Formula, Space group, Case, Method, Theoretical smallest direct gap [eV], measured
La2O3, P-3m1, -, DFT-LDA, 3.803, "La2O3 (C-form, Ia-3): optical gap = 5.6 eV (film, onset of strong absorption, UV absorption edge)"
Zr2PbBaO6, Pmm2, -, PW91, 3.594, -
Zr3SiO8, P-43m, lattice fixed to that of Zr3TiO8, GW (G0W0 from PBEsol), 5.612, -
AgNO3, R3m, -, LAK, 2.704, -